a-In–Ga–Zn–O with cation ratio In:Ga:Zn = 3:1:2, O atom (bonded to 2 In and 2 Zn; 3.33 Å from the defect) at an O vacancy holding one H (charge +1; as H on metal; the missing O was bonded to 3 In and 1 Zn; nearest metals Zn at 2.0 Å, In at 2.2 Å, In at 2.5 Å, In at 2.5 Å and In at 3.6 Å)
functional: LAK on r²SCAN geometries
remark: such values missed their lab check; a learned potential made the glass
¹⁷O quadrupole coupling C_Q (eQV_zz/h): -2.44 MHz

amorphous Ga-Zn mixed oxide with a molar Ga-to-Zn ratio of 1:2, O atom (bonded to 1 Ga and 2 Zn; 2.84 Å from the defect) at an O vacancy holding one H (charge +1; as H on metal; the missing O was bonded to 2 Ga and 1 Zn; nearest metals Ga at 1.8 Å, Zn at 1.9 Å, Zn at 2.5 Å, Ga at 3.2 Å and Zn at 3.6 Å)
functional: HSE06 on r²SCAN geometries
remark: such values missed their lab check; a learned potential made the glass; includes a lasting rearrangement of the glass
¹⁷O quadrupole coupling C_Q (eQV_zz/h): 5.60 MHz

amorphous In-Ga mixed oxide with a molar In-to-Ga ratio of 3:1, O atom (bonded to 4 In; 3.52 Å from the defect) at an O vacancy holding one H (charge +1; as H on metal; the missing O was bonded to 3 In; nearest metals In at 2.0 Å, In at 2.1 Å, In at 2.2 Å, In at 3.7 Å and In at 3.7 Å)
functional: r2SCAN
remark: such values missed their lab check; a learned potential made the glass; the sign means little, as η is near 1
¹⁷O quadrupole coupling C_Q (eQV_zz/h): 2.59 MHz
EFG asymmetry parameter η: 0.92

amorphous InGaZnO4 (cooled at 270 K/ps), O atom (bonded to 2 Ga and 1 Zn; 2.80 Å from the defect) at interstitial H (charge -1; as a hydroxyl; nearest metals Zn at 2.4 Å, Ga at 2.4 Å, Ga at 2.8 Å, Ga at 3.4 Å and Ga at 3.6 Å)
functional: HSE06 on r²SCAN geometries
remark: such values missed their lab check; a learned potential made the glass; metals trap two of the electrons, and in HSE06 such forms are almost never as stable as charge +1; includes a lasting rearrangement of the glass
¹⁷O quadrupole coupling C_Q (eQV_zz/h): 5.02 MHz

a-In–Ga–Zn–O with cation ratio In:Ga:Zn = 2:1:1, O atom (bonded to 2 In, 1 Ga and 1 Zn at 1.86 to 2.50 Å), pristine, quenched model 7
functional: r²SCAN with semicore states
remark: such values missed their lab check; a learned potential made the glass; the sign means little, as η is near 1
¹⁷O quadrupole coupling C_Q (eQV_zz/h): -3.31 MHz

a-In–Ga–Zn–O with cation ratio In:Ga:Zn = 1:2:1, O atom (bonded to 2 Ga and 1 Zn; 3.49 Å from the defect) at an O vacancy holding one H (charge -1; as H on metal; the missing O was bonded to 1 Ga and 3 Zn; nearest metals Zn at 1.7 Å, Zn at 1.8 Å, Zn at 2.3 Å, Ga at 2.8 Å and In at 3.5 Å)
functional: LAK on r²SCAN geometries
remark: such values missed their lab check; a learned potential made the glass; metals trap two of the electrons, and in HSE06 such forms are almost never as stable as charge +1
¹⁷O quadrupole coupling C_Q (eQV_zz/h): 4.96 MHz

Ga2O3 in the amorphous phase, O atom (bonded to 3 Ga at 1.88 to 1.99 Å), pristine, quenched model 4
functional: r2SCAN
remark: such values missed their lab check; a learned potential made the glass
¹⁷O quadrupole coupling C_Q (eQV_zz/h): -5.31 MHz
EFG asymmetry parameter η: 0.63

amorphous In-Ga-Zn oxide (In:Ga:Zn = 5:1:6), O atom (bonded to 2 In, 1 Ga and 1 Zn; 3.24 Å from the defect) at an O vacancy holding two H (charge 0; as two H on metals; the missing O was bonded to 2 In and 1 Ga; nearest metals Ga at 1.8 Å, In at 2.1 Å, Zn at 3.0 Å, In at 3.2 Å and Zn at 3.4 Å)
functional: LAK on r²SCAN geometries
remark: such values missed their lab check; a learned potential made the glass; includes a lasting rearrangement of the glass
¹⁷O quadrupole coupling C_Q (eQV_zz/h): 3.39 MHz

a-In–Ga–Zn–O with cation ratio In:Ga:Zn = 1:3:2, O atom (bonded to 2 Ga and 2 Zn; 3.84 Å from the defect) at an O vacancy holding one H (charge +1; as H on metal; the missing O was bonded to 2 In, 1 Ga and 1 Zn; nearest metals In at 2.1 Å, In at 2.2 Å, Ga at 2.2 Å, Zn at 2.6 Å and Zn at 3.6 Å)
functional: r2SCAN
remark: such values missed their lab check; a learned potential made the glass
¹⁷O quadrupole coupling C_Q (eQV_zz/h): -2.87 MHz
EFG asymmetry parameter η: 0.57

amorphous In-Ga-Zn oxide (In:Ga:Zn = 4:2:3), O atom (neighbours In at 2.14 Å (which has 4 O), In at 2.17 Å (6 O), In at 2.37 Å (6 O), In at 2.38 Å (7 O); 2.74 Å from the defect) at an O vacancy holding one H (charge +1; as H on metal; the missing O was bonded to 2 In and 2 Zn; nearest metals Zn at 1.8 Å, Zn at 1.9 Å, In at 2.0 Å, In at 2.6 Å and In at 3.7 Å)
functional: r2SCAN
remark: such values missed their lab check; a learned potential made the glass
¹⁷O quadrupole coupling C_Q (eQV_zz/h): 2.24 MHz
EFG asymmetry parameter η: 0.60

amorphous In-Zn mixed oxide with a molar In-to-Zn ratio of 1:5, O atom (of a hydroxyl; neighbours Zn at 2.06 Å (which has 4 O), Zn at 2.07 Å (4 O), Zn at 2.09 Å (4 O); H at 0.970 Å; 0.97 Å from the defect) at interstitial H (charge +1; as a hydroxyl; nearest metals Zn at 2.4 Å, Zn at 2.5 Å, Zn at 2.5 Å, Zn at 2.6 Å and Zn at 2.7 Å)
functional: LAK on r²SCAN geometries
remark: such values missed their lab check; a learned potential made the glass; includes a lasting rearrangement of the glass
¹⁷O quadrupole coupling C_Q (eQV_zz/h): -6.61 MHz
EFG asymmetry parameter η: 0.38

a-In–Ga–Zn–O with cation ratio In:Ga:Zn = 3:2:1, O atom (bonded to 3 In; to 4 In without the defect; 3.38 Å from the defect) at an O vacancy holding one H (charge -1; as H on metal; the missing O was bonded to 2 In and 2 Ga; nearest metals In at 2.0 Å, In at 2.3 Å, Ga at 2.3 Å, Ga at 2.3 Å and In at 2.9 Å)
functional: LAK on r²SCAN geometries
remark: such values missed their lab check; a learned potential made the glass; it may ionize in a larger cell; metals trap two of the electrons, and in HSE06 such forms are almost never as stable as charge +1
¹⁷O quadrupole coupling C_Q (eQV_zz/h): 3.70 MHz

amorphous In-Ga mixed oxide with a molar In-to-Ga ratio of 1:1, O atom (bonded to 2 In and 1 Ga; 3.41 Å from the defect) at an O vacancy (charge +2; the missing O was bonded to 1 In and 2 Ga; nearest metals Ga at 2.3 Å, Ga at 2.3 Å, Ga at 2.6 Å, Ga at 2.8 Å and In at 3.1 Å)
functional: HSE06 on r²SCAN geometries
remark: such values missed their lab check; a learned potential made the glass
¹⁷O quadrupole coupling C_Q (eQV_zz/h): 6.29 MHz

amorphous Ga-Zn mixed oxide with a molar Ga-to-Zn ratio of 5:1, O atom (bonded to 3 Ga at 1.86 to 1.88 Å), pristine, quenched model 1
functional: r²SCAN with semicore states
remark: such values missed their lab check; a learned potential made the glass
¹⁷O quadrupole coupling C_Q (eQV_zz/h): 5.51 MHz

amorphous In-Ga-Zn oxide (In:Ga:Zn = 5:1:3), O atom (bonded to 1 In, 1 Ga and 1 Zn; 2.99 Å from the defect) at interstitial H (charge -1; as a hydroxyl; nearest metals Zn at 2.5 Å, Zn at 2.6 Å, Zn at 2.6 Å, In at 2.9 Å and In at 2.9 Å)
functional: HSE06 on r²SCAN geometries
remark: such values missed their lab check; a learned potential made the glass; metals trap two of the electrons, and in HSE06 such forms are almost never as stable as charge +1; includes a lasting rearrangement of the glass
¹⁷O quadrupole coupling C_Q (eQV_zz/h): 4.86 MHz

amorphous In-Zn mixed oxide with a molar In-to-Zn ratio of 1:3, O atom (bonded to 2 In and 2 Zn at 2.07 to 2.24 Å), pristine, quenched model 2
functional: LAK on r²SCAN geometries
remark: such values missed their lab check; a learned potential made the glass
¹⁷O quadrupole coupling C_Q (eQV_zz/h): -1.70 MHz

a-In–Ga–Zn–O with cation ratio In:Ga:Zn = 2:1:2, O atom (bonded to 1 In and 3 Zn at 1.92 to 2.12 Å), pristine, quenched model 2
functional: r2SCAN
remark: such values missed their lab check; a learned potential made the glass
¹⁷O quadrupole coupling C_Q (eQV_zz/h): 1.79 MHz
EFG asymmetry parameter η: 0.66

a-In–Ga–Zn–O with cation ratio In:Ga:Zn = 1:3:6, O atom (bonded to 4 Zn; 2.87 Å from the defect) at an O vacancy holding one H (charge -1; as H on metal; the missing O was bonded to 1 In, 2 Ga and 1 Zn; nearest metals Ga at 1.7 Å, Ga at 1.7 Å, Zn at 1.9 Å, In at 2.6 Å and Ga at 3.2 Å)
functional: HSE06 on r²SCAN geometries
remark: such values missed their lab check; a learned potential made the glass; metals trap two of the electrons, and in HSE06 such forms are almost never as stable as charge +1
¹⁷O quadrupole coupling C_Q (eQV_zz/h): -1.18 MHz

a-In–Ga–Zn–O with cation ratio In:Ga:Zn = 2:1:3, O atom (bonded to 3 In and 1 Zn; 3.33 Å from the defect) at an O vacancy (charge +2; the missing O was bonded to 2 In and 2 Zn; nearest metals Zn at 2.5 Å, Zn at 2.5 Å, In at 2.5 Å, In at 3.0 Å and Zn at 3.1 Å)
functional: HSE06 on r²SCAN geometries
remark: such values missed their lab check; a learned potential made the glass
¹⁷O quadrupole coupling C_Q (eQV_zz/h): 2.96 MHz

a-In–Ga–Zn–O with cation ratio In:Ga:Zn = 3:1:1, O atom (bonded to 2 In, 1 Ga and 1 Zn at 1.80 to 2.22 Å), pristine, quenched model 2
functional: HSE06 on r²SCAN geometries
remark: such values missed their lab check; a learned potential made the glass
¹⁷O quadrupole coupling C_Q (eQV_zz/h): -2.40 MHz

a-In–Ga–Zn–O with cation ratio In:Ga:Zn = 4:1:1, O atom (bonded to 1 In, 1 Ga and 1 Zn; 3.30 Å from the defect) at interstitial H (charge +1; as a hydroxyl; nearest metals In at 2.7 Å, Ga at 2.7 Å, In at 2.7 Å, In at 2.8 Å and In at 2.9 Å)
functional: HSE06 on r²SCAN geometries
remark: such values missed their lab check; a learned potential made the glass
¹⁷O quadrupole coupling C_Q (eQV_zz/h): 5.76 MHz

amorphous In-Ga mixed oxide with a molar In-to-Ga ratio of 1:5, O atom (bonded to 2 Ga; to 1 In and 2 Ga without the defect; 2.36 Å from the defect) at an O vacancy (charge +2; the missing O was bonded to 3 Ga; nearest metals Ga at 2.0 Å, Ga at 2.2 Å, Ga at 2.3 Å, Ga at 3.2 Å and Ga at 3.9 Å)
functional: LAK on r²SCAN geometries
remark: such values missed their lab check; a learned potential made the glass
¹⁷O quadrupole coupling C_Q (eQV_zz/h): -5.71 MHz

amorphous In-Ga-Zn oxide (In:Ga:Zn = 1:1:2), O atom (bonded to 1 In, 1 Ga and 2 Zn; 2.85 Å from the defect) at an O vacancy holding one H (charge -1; as H on metal; the missing O was bonded to 1 Ga and 2 Zn; nearest metals Ga at 1.8 Å, Zn at 2.0 Å, Zn at 2.6 Å, Zn at 3.2 Å and Zn at 3.7 Å)
functional: r2SCAN
remark: such values missed their lab check; a learned potential made the glass; it may ionize in a larger cell; metals trap two of the electrons, and in HSE06 such forms are almost never as stable as charge +1; includes a lasting rearrangement of the glass
¹⁷O quadrupole coupling C_Q (eQV_zz/h): -3.11 MHz
EFG asymmetry parameter η: 0.21

amorphous In-Zn mixed oxide with a molar In-to-Zn ratio of 5:1, O atom (bonded to 3 In and 1 Zn at 2.03 to 2.18 Å), pristine, quenched model 2
functional: LAK on r²SCAN geometries
remark: such values missed their lab check; a learned potential made the glass
¹⁷O quadrupole coupling C_Q (eQV_zz/h): -1.36 MHz